Simulation summary

With DFT (LDA), we obtain for a (101) superlattice of rutile TiO2 and SnO2 (2 and 1 cation planes in turn, stress-free) (remark: not checked against measurements; the rutile cell can't hold a distortion that may lower it) a formation energy from 0.667 rutile TiO2 and 0.333 rutile SnO2 of 79.8 meV per formula unit.